Simulation summary

## Sr2NiRhO6 (space group No. 87)
r2SCAN+U results
vibrational free energy F_vib at T = 50 K: 57 meV/atom
vibrational free energy F_vib at T = 100 K: 55 meV/atom
vibrational free energy F_vib at T = 200 K: 44 meV/atom
vibrational free energy F_vib at T = 298 K: 24 meV/atom
vibrational free energy F_vib at T = 600 K: -73 meV/atom
vibrational free energy F_vib at T = 1000 K: -259 meV/atom

## BaMnN3 (space group No. 63)
r2SCAN results
first-neighbor distance r(N–N): 1.26 Å
NN Mn–N separation: 1.78 Å
NN Ba–N separation: 2.87 Å

## NaCuSe (space group P4/nmm)
HSE06 + SOC results
undoped a-axis Seebeck coefficient at 600 K: -562 μV/K
undoped a-axis Seebeck coefficient at 900 K: -354 μV/K
Seebeck tensor component S_cc at 600 K without doping: -936 μV/K
Seebeck tensor component S_cc at 900 K without doping: -658 μV/K

## Ba4Hf3S10 (space group I4/mmm)
r2SCAN+rVV10 results
theoretical band gap E_g: 1.0 eV

## SrCu4Sn2 (space group No. 140), holes in the valence band
r2SCAN + SOC results
remark: The undoped crystal's own electrons and holes change the coefficient by 10 μV/K or more up to 10²¹ per cm³ at 300 K, up to 10²¹ at 600 K and up to 10²¹ at 900 K, and the second set's often at heavier doping and lower temperature too. Those values, of which some even have their sign reversed, hang on the overlap, and on giving electrons and holes the same relaxation time. r2SCAN can close a real gap
S at carrier concentration 1e+18 cm⁻³ and T = 600 K: -2 μV/K
S at carrier concentration 1e+19 cm⁻³ and T = 600 K: -2 μV/K
S at carrier concentration 1e+20 cm⁻³ and T = 600 K: -3 μV/K
S at carrier concentration 1e+21 cm⁻³ and T = 600 K: -6 μV/K

## double perovskite Sr2NdSbO6, temp. 300 K
r2SCAN results
wavenumber below which modes carry 50% of the heat in a polycrystal with 100 nm grains: 64 cm-1
wavenumber below which modes carry 90% of the heat in a polycrystal with 100 nm grains: 227 cm-1

## Ba2GaSbO (space group No. 11), negative charge carriers (e⁻)
HSE06 + SOC results
S at carrier concentration 1e+18 cm⁻³ and T = 900 K: -184 μV/K
S at carrier concentration 1e+19 cm⁻³ and T = 900 K: -284 μV/K
S at carrier concentration 1e+20 cm⁻³ and T = 900 K: -154 μV/K
S at carrier concentration 1e+21 cm⁻³ and T = 900 K: -96 μV/K

## Si2Se (space group No. 63)
r2SCAN+rVV10 results
RMS atomic displacement (Si, a axis, 298 K): 0.096 Å
rms displacement of Si along the b axis at 298 K: 0.116 Å
square root of the c-axis mean-square displacement (MSD) of Si at 298 K: 0.083 Å
RMS atomic displacement (Se, a axis, 298 K): 0.138 Å
rms displacement of Se along the b axis at 298 K: 0.115 Å
square root of the c-axis mean-square displacement (MSD) of Se at 298 K: 0.086 Å

## Ba3Al3P5 (space group No. 167), holes in the valence band
HSE06 results
S at carrier concentration 1e+18 cm⁻³ and T = 900 K: 684 μV/K
S at carrier concentration 1e+19 cm⁻³ and T = 900 K: 486 μV/K
S at carrier concentration 1e+20 cm⁻³ and T = 900 K: 287 μV/K
S at carrier concentration 1e+21 cm⁻³ and T = 900 K: 87 μV/K

## K3VO2(SO4)2 (space group No. 4)
r2SCAN results
static ε_r: 6

## cubic perovskite BaNbO3, temp. 600 K
r2SCAN results
cubic anharmonic force as a percentage of the harmonic force at classical thermal displacements: 18
four-phonon percentage of the total scattering rate of heat-carrying phonons: 6
Wigner coherence term as a percentage of total κ_L: 4

## famatinite Cu3SbS4 (space group I-42m), at 300 K
r2SCAN results
median MFP of heat-carrying phonons: 100 nm
median velocity of the phonons responsible for heat conduction: 2.4 km/s
median lifetime of the phonons responsible for heat conduction: 43 ps